DFT results

We ran PBE0-D3(BJ)//ωB97X-D3(BJ) on the fragmentation of an isolated TeCl(NiPr2) molecule into TeCl⁻ and NiPr2 upon electron attachment (remark: not checked against measurements) and found that its thermochemical threshold at 0 K is -0.31 eV.
We ran vdW-DF2 on SiH3(NMe2) adsorbed on TiN(111), with a full layer of F in the places of the next N (molecularly adsorbed at 1.08 per nm²) (remark: not checked against measurements; an idealized termination) and found that its E_ads (negative for stable adsorption) is -0.42 eV.
When the reaction Co(CO)3(NO)* → Co(CO)3* + NO* on Si-terminated CoSi2(111) precovered with 8.1 H per nm² (1.12 nm² cell) is calculated with optB88-vdW//rev-vdW-DF2 (remark: the same calculation in rev-vdW-DF2 missed its lab check on clean surfaces' barriers; counts from the reactant's rearranged layer; the top may be too high, as its layer is in a higher form than the reactant's; any barrier to entering the layer is left out; DFT didn't follow the whole path), the saddle-point energy with respect to the gaseous reactant is -0.19 eV.
We ran DFT-r2SCAN on N on S's site next to Nb on Mo's site in 2H-MoS2 (P63/mmc) (2H polytype, at the measured lattice, charge 0, atom: N with 2 Mo at 2.00 Å and 1 Nb at 2.02 Å, part of the defect) and found that its QTAIM atomic charge of N in the ground state is -1.15 e.
We ran DFT-r2SCAN on Nb at the coincidence interface of Rh(111) with Ti-terminated TiN(111) (one solute atom per 1.00 nm², matched at 16:13 surface cells, rotated by 13.9°, TiN strained by -0.4% and -0.4%) (remark: this method missed its lab check; an idealized interface, with no sites tried inside the TiN; the conductor would break within itself first) and found that its Rice-Wang ΔW_sep per solute, solute retained on the cleaved TiN surface (< 0 embrittling) is 3.20 eV and its ΔW_sep (solute on the TiN fracture surface) is 0.51 J m-2.
When bond scission in adsorbed CH3C(CH2)NCH yielding CH2C(CH2)NCH* + H* on the Ni/Si termination of NiSi(010) (Miller indices for b < a < c) is calculated with rev-vdW-DF2 (remark: this method missed its lab check), the forward activation barrier from the adsorbed reactant is 0.97 eV.
When Hf diffusion via vacancies in RhSi (Pnma) (replacing rhodium, paired with a rhodium vacancy, b the shortest and c the longest axis) is calculated with RPBE on r2SCAN geometries (remark: the same calculation in r2SCAN missed its lab check; may not be converged with the cell's size; an upper bound), the activation energy for diffusion with a frozen-in vacancy concentration is 2.25 eV.
We ran PBEsol ΔSCF on r2SCAN+rVV10 geometries on a surface Si atom (bonded to 3 Si, and to Mo of the adsorbate; 1.2 Å below the adsorbate-free surface's top heavy atom) beside reacted MoO2Cl2 (split into ClMoO2 (on Si) and Cl (on Si)) on Si(111)-2×2 with adatoms plus rest atoms, clean (adsorbed at an areal density of 0.65/nm²) (remark: its lab check passed, but had no case like this; the real surface's full reconstruction is left out; other products may be lower; less sure, as electrons probably drifted into a level that the hole pulls down) and found that its E_B(Si 2p3/2) (adsorbate-free surface E_vac = 0, calibrated to one experimental line) is 104.10 eV and its Si 2p3/2 relative binding energy (substrate line set to zero) is -0.13 eV.
When a Mo atom (in C5MoO5; bonded to 4 C and O, and to 2 Pt of the surface) of reacted Mo(CO)6 (split into C5MoO5 (on Pt) and CO (on Pt)) on clean Pt(111) (adsorbed at an areal density of 0.94/nm²) is calculated with r2SCAN+rVV10 (remark: other products may be lower), the shortest Mo-C bond distance is 1.99 Å, the longest Mo–C bond length is 2.14 Å, the bond distance R(Mo–O) is 2.36 Å, the shortest adsorbate–surface Mo–Pt distance is 2.62 Å, the longest adsorbate–surface Mo–Pt bond is 2.63 Å and the vertical offset Δz from the highest non-H atom of the pre-adsorption surface is 2.1 Å.
We ran PBEsol ΔSCF on HSE06 geometries on a Si atom (bonded to 1 F at 1.57 Å and 3 O at 1.58 to 1.61 Å; bonded to the added F; 4.3 Å into the amorphous SiO2 from the interface) at a Si dangling bond (backed by three O) with added F (charge 0; 4.6 Å into the amorphous SiO2 from the interface) in a stack of SiO2 on (110) silicon (remark: atoms' shifts narrowly missed their lab check; one small model of the interface; the frozen core made Si's shifts 12% too large in test molecules) and found that its Si 2p core-level shift relative to the same atom in the defect-free structure is 0.84 eV, its initial-state Si 2p binding energy shift relative to the same atom in the defect-free structure is 0.64 eV and its final-state (screening) contribution to the Si 2p binding energy shift relative to the same atom in the defect-free structure is 0.20 eV.
When an O atom (in C4H8O; bonded to C, and to Si of the surface) of reacted butanal (turned into C5H11O (with CH3 from the slab, on Si)) on amorphous SiO2 with 2.1 OSiMe3 and 2.1 OH per nm² (coverage 0.69 per nm²) is calculated with PBEsol ΔSCF on r2SCAN+rVV10 geometries (remark: not checked against measurements; one small patch, and a learned potential made the glass; the surface is metastable, as it has a lower form; other products may be lower), the core-level O 1s binding-energy shift (relative to O bonded to C in gaseous butanal) is -1.68 eV.
We ran DFT-r2SCAN on an O atom (bonded to 2 In and 2 Ga; to 1 In and 2 Ga without the defect; 3.36 Å from the defect) at interstitial H (charge -1; as H on metal; nearest metals Ga at 1.6 Å, In at 2.0 Å, Ga at 2.7 Å, In at 2.7 Å and Ga at 3.3 Å) in non-crystalline In-Ga oxide of metal composition In:Ga = 1:1 (remark: not checked against measurements; a learned potential made the glass; usually not the lowest form at this charge; without the cell's charged background, about 0.2 eV higher per unit of positive charge; with the core hole its sign may differ) and found that its O 1s binding energy shift without final-state effects, relative to the O average in the defect-free film is 0.52 eV and its initial-state ΔBE(O 1s) vs. the same atom without the defect is 0.12 eV.